Calculated properties

Q: What does r²SCAN+D3(BJ) give for monoclinic TaSn₂S₂Se₄ (space group No. 8)?
A: The lattice constant a is 6.564 Å, the lattice constant b is 11.29 Å, the lattice constant c is 6.096 Å, the density is 5.872 g/cm³, the mean distance to the nearest neighbour is 2.546 Å and the β of the conventional cell is 90.15 °.

Task: estimate the GGA-PBEsol result for rhombohedral sodium trichloride (space group No. 166) (remark: doubtful).
Answer: lattice constant a 4.365 Å